* Sc3Ge [P42/n]: r²SCAN hydrostatic bulk modulus 76.2 GPa
* Al6Rh5Ni [Immm]: r²SCAN hydrostatic bulk modulus 205 GPa
* ZrSe2 [P63mc]: r2SCAN+rVV10 hydrostatic bulk modulus 27.7 GPa
* Ni4YbB [P6/mmm]: r²SCAN hydrostatic bulk modulus 166 GPa